Relaxed structures from a DFT study of interstitial Ni at the Ga core of the 30° Shockley partial in GaP (F-43m)

They can include metastable forms and reference structures, such as a clean host or a free molecule. Learned potentials proposed many of the starting structures, and made any amorphous part.

The defect in the dipole's cell (Ga288NiP288), relaxed in r2SCAN:
577
Lattice="20.6184 -18.908 0.9328 19.5518 18.908 -0.8187 0 0 15.4207" pbc="T T T"
P 12.016 9.042 -0.344
Ga 27.621 9.831 -0.273
P 16.536 5.896 -0.174
Ga 25.442 6.672 -0.19
P 18.74 9.034 -0.158
P 25.412 9.03 -0.198
Ga 14.262 9.819 -0.225
Ga 20.968 9.816 -0.151
P 14.287 12.182 -0.204
P 21.072 2.743 -0.062
Ga 16.601 3.54 -0.108
Ga 23.29 3.53 -0.084
P 23.224 5.888 -0.141
Ga 18.767 6.675 -0.142
P 20.968 12.176 -0.12
Ga 16.527 12.97 -0.132
Ga 23.189 12.959 -0.145
P 16.587 15.333 -0.056
P 23.211 15.32 -0.075
Ga 18.831 16.132 -0.024
P 12.472 -0.44 0.141
Ga 14.628 0.398 0.054
Ga 21.182 0.385 0.051
Ga 25.829 -2.749 0.234
Ga 12.493 -2.806 0.278
P 28.162 -6.68 0.39
P 30.409 -3.473 0.393
Ga 10.315 -6.057 0.451
Ga 30.401 -5.853 0.482
P 10.346 -3.742 0.456
P 8.069 -6.736 0.571
Ga 5.862 -2.789 0.687
Ga 32.665 -2.71 0.789
P 5.908 -0.411 0.822
Ga 3.759 0.425 0.926
P 39.66 -0.408 1.06
Ga 37.466 0.404 1.123
P 32.734 -0.37 1.18
P 4.061 2.774 1.154
Ga 6.33 3.543 1.218
P 6.386 5.905 1.319
Ga 33.16 3.624 1.447
P 33.198 5.969 1.478
Ga 8.64 6.661 1.5
P 9.215 -0.6 1.616
P 10.987 2.697 1.625
P 30.953 2.883 1.624
Ga 28.76 6.731 1.615
P 28.743 9.078 1.634
Ga 10.895 9.857 1.559
Ga 13.216 3.531 1.734
P 13.164 5.891 1.659
P 26.562 5.901 1.73
Ga 15.403 6.676 1.739
P 15.388 9.037 1.715
Ga 24.301 9.811 1.738
P 17.726 2.747 1.843
P 24.408 2.746 1.848
Ga 26.618 3.538 1.789
P 19.886 5.889 1.794
Ga 22.111 6.671 1.787
P 22.08 9.03 1.773
Ga 17.623 9.821 1.767
P 17.637 12.183 1.798
P 24.295 12.169 1.765
Ga 19.867 12.969 1.818
P 28.845 -0.401 1.917
Ga 24.534 0.387 1.949
Ga 19.951 3.531 1.854
P 19.917 15.331 1.896
Ga 22.144 16.13 1.881
P 15.651 -0.398 2.035
P 22.322 -0.403 1.98
Ga 11.306 0.375 1.995
Ga 17.863 0.393 1.994
P 18.026 -16.133 2.12
Ga 20.246 -15.338 2.09
P 20.233 -3.542 2.109
Ga 15.778 -2.756 2.134
Ga 22.458 -2.76 2.113
P 20.303 -12.977 2.164
Ga 15.865 -12.171 2.222
Ga 22.532 -12.194 2.175
P 15.868 -9.817 2.246
P 22.552 -9.832 2.203
Ga 24.787 -9.053 2.247
Ga 18.09 -9.038 2.203
P 18.067 -6.68 2.188
P 24.776 -6.691 2.222
Ga 20.291 -5.899 2.173
P 13.572 -3.558 2.223
P 26.967 -3.542 2.204
Ga 29.198 -2.717 2.246
Ga 13.612 -5.918 2.264
Ga 27.012 -5.902 2.291
Ga 9.19 -2.888 2.308
Ga 30.88 0.627 2.296
P 29.28 -9.867 2.392
Ga 11.418 -9.07 2.373
P 11.404 -6.721 2.4
P 31.533 -6.672 2.443
Ga 6.956 -5.96 2.512
Ga 33.786 -5.91 2.641
P 6.974 -3.607 2.561
Ga 7.215 0.392 2.629
P 33.832 -3.548 2.706
Ga 36.092 -2.774 2.808
P 2.738 -0.409 2.861
Ga 0.543 0.405 2.918
P 36.301 -0.407 2.996
Ga 34.104 0.402 3.055
P 7.501 2.711 3.134
P 34.248 2.776 3.324
Ga 32.095 6.731 3.428
Ga 9.781 3.446 3.478
P 9.776 5.835 3.459
P 29.858 6.025 3.546
P 12.016 9.041 3.512
Ga 29.889 3.702 3.56
Ga 12.015 6.663 3.561
Ga 14.259 9.827 3.629
Ga 27.633 9.835 3.579
P 14.277 12.195 3.65
P 14.353 2.742 3.704
P 27.73 2.756 3.711
P 16.531 5.887 3.681
P 23.231 5.891 3.713
Ga 18.764 6.672 3.714
Ga 25.449 6.681 3.662
P 18.742 9.033 3.697
P 25.418 9.04 3.656
Ga 20.971 9.818 3.705
P 20.98 12.181 3.734
Ga 16.518 12.975 3.725
Ga 23.205 12.969 3.709
P 21.077 2.745 3.791
Ga 16.592 3.528 3.751
Ga 23.293 3.531 3.77
P 16.57 15.338 3.806
P 23.257 15.334 3.777
Ga 18.809 16.133 3.833
P 19.005 -0.4 3.915
P 25.592 -0.408 3.923
Ga 14.476 0.393 3.933
Ga 21.211 0.388 3.899
Ga 27.784 0.372 3.861
P 21.34 -16.136 4.011
Ga 23.576 -15.338 4.023
Ga 19.115 -2.757 4.028
P 12.232 -0.416 4.04
Ga 16.91 -15.339 4.06
P 16.963 -12.975 4.132
P 23.644 -12.978 4.106
Ga 19.186 -12.19 4.099
P 19.2 -9.828 4.128
Ga 21.428 -9.047 4.127
P 21.41 -6.687 4.11
Ga 16.954 -5.902 4.117
Ga 23.641 -5.909 4.135
P 23.584 -3.55 4.064
P 16.901 -3.545 4.058
Ga 12.44 -2.77 4.138
Ga 25.814 -2.758 4.099
Ga 25.886 -12.199 4.17
P 25.917 -9.832 4.188
Ga 14.759 -9.045 4.186
P 14.738 -6.691 4.176
P 28.171 -6.669 4.244
P 30.436 -3.446 4.239
P 12.546 -9.835 4.27
Ga 28.161 -9.047 4.293
Ga 10.26 -5.899 4.315
Ga 30.412 -5.835 4.332
P 10.221 -3.507 4.327
P 8.061 -6.718 4.427
Ga 5.935 -2.789 4.536
Ga 32.729 -2.731 4.638
P 6.19 -0.422 4.632
Ga 3.944 0.397 4.75
Ga 30.987 0.632 4.763
P 39.564 -0.404 4.918
P 33.053 -0.404 5.02
Ga 37.356 0.401 4.979
P 4.093 2.76 5
Ga 6.349 3.532 5.059
P 6.396 5.899 5.163
Ga 33.184 3.619 5.282
P 33.208 5.965 5.334
Ga 8.646 6.662 5.348
P 30.989 2.881 5.444
Ga 10.895 9.861 5.412
P 10.945 2.673 5.505
P 13.152 5.874 5.518
Ga 28.754 6.74 5.497
P 28.741 9.084 5.498
Ga 13.195 3.507 5.598
Ga 26.609 3.543 5.626
P 19.888 5.888 5.648
P 26.556 5.906 5.586
Ga 15.396 6.666 5.592
Ga 22.112 6.669 5.64
P 15.386 9.029 5.564
P 22.079 9.028 5.629
Ga 17.621 9.818 5.619
Ga 24.3 9.807 5.594
P 17.638 12.181 5.646
P 24.289 12.163 5.626
P 17.732 2.747 5.695
P 24.401 2.747 5.706
Ga 19.956 3.53 5.708
Ga 19.869 12.97 5.667
P 19.923 15.333 5.738
Ga 22.149 16.137 5.719
P 15.673 -0.403 5.832
P 29.055 -0.345 5.76
Ga 17.879 0.392 5.817
Ga 24.499 0.387 5.836
Ga 20.223 -15.34 5.944
P 22.298 -0.406 5.855
P 17.996 -16.139 5.974
P 20.292 -12.979 6.019
Ga 22.523 -12.189 6.031
P 18.065 -6.682 6.049
Ga 20.288 -5.902 6.032
P 13.576 -3.563 6.045
P 20.229 -3.544 5.971
Ga 15.78 -2.76 5.974
Ga 22.452 -2.762 5.974
Ga 11.177 0.366 6.045
Ga 15.87 -12.174 6.076
P 15.869 -9.818 6.105
P 22.55 -9.828 6.058
Ga 18.09 -9.04 6.061
Ga 24.788 -9.046 6.103
P 24.784 -6.682 6.076
Ga 13.616 -5.921 6.104
Ga 27.024 -5.888 6.145
P 26.993 -3.521 6.055
Ga 29.233 -2.684 6.094
P 29.282 -9.866 6.245
Ga 11.418 -9.073 6.196
P 11.406 -6.725 6.191
P 31.53 -6.667 6.297
Ga 6.95 -5.971 6.379
Ga 9.157 -2.886 6.376
Ga 33.78 -5.907 6.505
P 6.949 -3.623 6.455
P 33.823 -3.542 6.588
P 2.759 -0.399 6.644
Ga 36.084 -2.764 6.679
Ga 0.551 0.405 6.713
Ga 7.085 0.41 6.683
P 36.262 -0.399 6.911
Ga 34.052 0.426 7.003
P 7.464 2.738 7.011
P 9.157 -0.594 7.062
P 34.238 2.789 7.191
Ga 9.758 3.465 7.347
P 9.768 5.847 7.317
Ga 32.089 6.733 7.281
Ga 29.894 3.598 7.4
P 29.874 5.956 7.394
Ga 12.011 6.666 7.416
P 12.016 9.042 7.364
Ga 27.62 9.833 7.438
P 16.536 5.896 7.535
Ga 25.442 6.671 7.522
P 25.412 9.029 7.513
Ga 14.263 9.817 7.478
P 14.289 12.18 7.494
P 14.375 2.743 7.557
P 27.712 2.773 7.558
Ga 16.601 3.54 7.602
Ga 23.292 3.529 7.629
P 23.225 5.888 7.572
Ga 18.767 6.676 7.568
P 18.74 9.035 7.552
Ga 20.968 9.816 7.559
P 20.968 12.177 7.59
Ga 16.528 12.972 7.576
Ga 23.188 12.96 7.564
P 23.21 15.32 7.635
P 25.667 -0.395 7.747
Ga 27.879 0.42 7.654
P 21.074 2.743 7.651
P 16.591 15.334 7.654
Ga 18.832 16.134 7.684
P 18.967 -0.398 7.78
Ga 14.628 0.398 7.765
Ga 21.183 0.385 7.767
P 21.34 -16.138 7.852
Ga 16.905 -15.341 7.924
Ga 23.58 -15.343 7.863
P 16.885 -3.541 7.916
P 23.596 -3.543 7.917
Ga 19.102 -2.755 7.886
Ga 25.828 -2.749 7.946
P 12.472 -0.44 7.852
P 16.963 -12.978 7.99
P 23.644 -12.982 7.951
Ga 19.185 -12.191 7.956
Ga 25.889 -12.209 8.017
P 19.202 -9.83 7.983
P 25.917 -9.84 8.04
Ga 14.748 -9.044 8.041
Ga 21.43 -9.046 7.983
P 14.723 -6.686 8.034
P 21.416 -6.685 7.964
Ga 16.942 -5.9 7.974
Ga 23.648 -5.903 7.988
Ga 12.493 -2.806 7.989
P 12.526 -9.819 8.124
Ga 28.159 -9.052 8.147
P 28.167 -6.674 8.099
P 30.423 -3.455 8.1
Ga 10.315 -6.056 8.162
Ga 30.408 -5.842 8.19
P 10.346 -3.741 8.167
P 8.069 -6.735 8.282
Ga 5.862 -2.789 8.397
Ga 32.693 -2.71 8.512
P 5.906 -0.411 8.53
Ga 3.757 0.425 8.633
P 39.641 -0.405 8.762
Ga 37.436 0.397 8.817
P 32.863 -0.359 8.89
P 4.06 2.773 8.863
Ga 6.33 3.543 8.928
P 6.385 5.904 9.028
Ga 33.169 3.609 9.153
P 33.202 5.958 9.187
Ga 8.64 6.66 9.21
P 9.214 -0.6 9.326
P 10.987 2.698 9.335
P 30.958 2.888 9.335
Ga 28.759 6.735 9.327
P 28.743 9.081 9.345
Ga 10.894 9.855 9.267
Ga 13.215 3.531 9.444
P 13.164 5.892 9.369
P 26.563 5.901 9.443
Ga 15.403 6.677 9.448
P 15.387 9.038 9.423
Ga 24.301 9.812 9.448
Ga 26.623 3.537 9.504
P 19.886 5.89 9.505
Ga 22.11 6.672 9.498
P 22.08 9.031 9.484
Ga 17.622 9.821 9.477
P 17.635 12.183 9.507
P 24.294 12.17 9.475
Ga 19.866 12.97 9.528
P 28.894 -0.397 9.628
P 17.726 2.748 9.554
P 24.412 2.746 9.562
Ga 19.951 3.532 9.565
P 19.915 15.332 9.606
Ga 22.142 16.13 9.591
P 15.651 -0.398 9.746
P 22.332 -0.402 9.695
Ga 11.305 0.375 9.706
Ga 17.862 0.393 9.706
Ga 24.548 0.387 9.668
P 18.013 -16.141 9.826
Ga 20.235 -15.342 9.795
P 20.235 -3.542 9.82
Ga 15.778 -2.756 9.845
Ga 22.46 -2.759 9.825
P 20.297 -12.981 9.873
Ga 15.866 -12.178 9.931
Ga 22.528 -12.196 9.884
P 22.55 -9.834 9.913
Ga 18.089 -9.041 9.913
P 18.067 -6.682 9.898
P 24.777 -6.69 9.931
Ga 20.291 -5.9 9.883
P 13.572 -3.558 9.933
P 26.973 -3.539 9.913
Ga 30.954 0.619 9.929
P 15.868 -9.821 9.955
Ga 24.786 -9.053 9.956
Ga 13.612 -5.917 9.974
Ga 27.014 -5.901 10.001
Ga 9.189 -2.888 10.018
Ga 29.207 -2.722 9.958
P 29.279 -9.868 10.102
Ga 11.418 -9.07 10.083
P 11.404 -6.721 10.11
P 31.533 -6.675 10.151
Ga 6.956 -5.959 10.222
Ga 33.79 -5.931 10.342
P 6.973 -3.607 10.271
Ga 7.213 0.392 10.338
P 33.848 -3.577 10.403
Ga 36.1 -2.775 10.523
P 2.735 -0.408 10.567
Ga 0.538 0.405 10.618
P 36.327 -0.412 10.724
Ga 34.13 0.384 10.788
P 7.5 2.71 10.843
P 34.253 2.766 11.04
Ga 32.101 6.729 11.137
Ga 9.78 3.445 11.188
P 9.775 5.834 11.169
P 12.016 9.039 11.222
Ga 29.897 3.706 11.276
P 29.862 6.028 11.254
Ga 12.014 6.662 11.271
Ga 14.259 9.824 11.339
Ga 27.632 9.837 11.29
P 14.352 2.743 11.414
P 27.742 2.757 11.428
P 16.53 5.889 11.392
P 23.231 5.892 11.423
Ga 18.763 6.673 11.425
Ga 25.448 6.683 11.373
P 18.741 9.034 11.407
P 25.417 9.041 11.366
Ga 20.969 9.819 11.415
P 14.277 12.189 11.361
P 20.979 12.182 11.444
Ga 16.517 12.971 11.436
Ga 23.204 12.97 11.419
P 21.078 2.745 11.501
Ga 16.59 3.53 11.461
Ga 23.293 3.532 11.48
P 16.57 15.334 11.521
P 23.256 15.335 11.487
Ga 18.81 16.132 11.546
P 19.005 -0.4 11.624
P 25.629 -0.403 11.636
Ga 14.475 0.393 11.643
Ga 21.212 0.389 11.608
Ga 27.838 0.373 11.589
P 21.336 -16.136 11.716
Ga 23.574 -15.339 11.73
Ga 19.116 -2.757 11.738
Ga 16.91 -15.342 11.772
P 16.965 -12.977 11.842
P 23.642 -12.979 11.814
Ga 19.187 -12.19 11.809
P 19.201 -9.828 11.838
Ga 21.429 -9.046 11.837
P 21.412 -6.685 11.82
Ga 16.954 -5.902 11.827
Ga 23.644 -5.906 11.845
P 16.902 -3.545 11.768
P 23.591 -3.547 11.774
Ga 12.44 -2.769 11.848
Ga 25.823 -2.756 11.811
P 12.231 -0.416 11.75
Ga 25.884 -12.201 11.879
P 25.915 -9.835 11.897
Ga 14.76 -9.044 11.894
P 14.739 -6.691 11.885
P 30.434 -3.463 11.948
P 12.548 -9.837 11.978
Ga 28.159 -9.051 12.003
P 28.168 -6.675 11.954
Ga 10.259 -5.898 12.025
Ga 30.408 -5.846 12.043
P 10.221 -3.507 12.037
P 8.06 -6.717 12.137
Ga 5.934 -2.789 12.246
Ga 32.736 -2.783 12.326
P 6.188 -0.421 12.341
Ga 31.062 0.633 12.405
Ga 3.941 0.398 12.457
P 39.585 -0.406 12.632
P 33.167 -0.508 12.733
Ga 37.388 0.405 12.691
P 4.091 2.76 12.708
Ga 6.348 3.531 12.768
P 6.395 5.897 12.872
Ga 33.199 3.623 12.997
P 33.214 5.969 13.045
P 31.006 2.879 13.15
Ga 8.644 6.66 13.058
Ga 10.894 9.856 13.123
P 10.944 2.673 13.215
P 13.152 5.875 13.229
Ga 28.756 6.739 13.207
P 28.742 9.083 13.208
Ga 13.195 3.507 13.309
Ga 26.61 3.545 13.336
P 26.557 5.906 13.295
Ga 15.395 6.667 13.304
Ga 22.111 6.67 13.35
P 15.383 9.031 13.277
P 22.079 9.028 13.339
Ga 17.62 9.817 13.331
Ga 24.299 9.808 13.304
P 24.289 12.164 13.336
P 17.731 2.748 13.405
P 24.402 2.747 13.414
Ga 19.954 3.531 13.417
P 19.888 5.889 13.358
P 17.637 12.179 13.359
Ga 19.868 12.969 13.378
Ga 22.15 16.136 13.431
P 15.672 -0.403 13.542
P 29.124 -0.344 13.509
Ga 17.878 0.393 13.525
Ga 24.506 0.387 13.538
P 19.923 15.332 13.45
P 22.303 -0.405 13.56
P 18.005 -16.132 13.687
Ga 20.231 -15.338 13.653
P 20.297 -12.976 13.729
Ga 22.527 -12.187 13.74
Ga 20.291 -5.9 13.742
P 20.231 -3.542 13.681
Ga 15.78 -2.76 13.683
Ga 22.455 -2.761 13.682
Ga 15.875 -12.167 13.785
P 15.872 -9.813 13.815
P 22.552 -9.826 13.768
Ga 18.093 -9.036 13.771
Ga 24.789 -9.045 13.813
P 18.067 -6.679 13.758
P 24.786 -6.681 13.787
Ga 13.616 -5.921 13.813
P 13.576 -3.563 13.754
P 27 -3.52 13.765
Ga 29.244 -2.69 13.809
Ga 11.176 0.366 13.755
Ga 11.418 -9.073 13.905
P 11.407 -6.725 13.901
Ga 27.025 -5.887 13.855
P 29.28 -9.869 13.955
P 31.528 -6.675 14.01
Ga 6.95 -5.97 14.089
Ga 9.157 -2.886 14.086
Ga 33.781 -5.921 14.222
P 6.949 -3.623 14.165
P 33.811 -3.565 14.303
Ga 36.066 -2.782 14.389
P 2.766 -0.4 14.357
Ga 0.563 0.407 14.429
Ga 7.083 0.41 14.394
Ni 32.04 -0.063 14.527
P 36.326 -0.416 14.635
Ga 34.221 0.523 14.728
P 7.463 2.738 14.721
P 9.157 -0.594 14.773
P 34.291 2.862 14.917
P 9.767 5.847 15.028
Ga 32.088 6.736 14.989
Ga 9.757 3.465 15.058
Ga 29.898 3.59 15.107
P 29.875 5.951 15.101
Ga 12.011 6.666 15.127
P 14.375 2.743 15.267
P 27.712 2.773 15.265
Ga 27.872 0.419 15.357
P 18.966 -0.398 15.487
P 25.661 -0.395 15.452
P 21.344 -16.136 15.564
Ga 16.947 -15.295 15.639
Ga 23.582 -15.342 15.574
P 16.885 -3.54 15.625
P 23.598 -3.541 15.626
Ga 19.102 -2.755 15.595
P 23.645 -12.982 15.662
P 16.983 -12.944 15.702
Ga 19.202 -12.173 15.667
Ga 25.889 -12.21 15.728
P 19.21 -9.816 15.694
Ga 21.436 -9.038 15.694
P 14.723 -6.685 15.744
P 21.419 -6.68 15.675
Ga 16.943 -5.899 15.684
Ga 23.65 -5.9 15.699
P 12.526 -9.817 15.833
P 25.915 -9.842 15.751
Ga 14.748 -9.042 15.751
Ga 28.157 -9.056 15.857
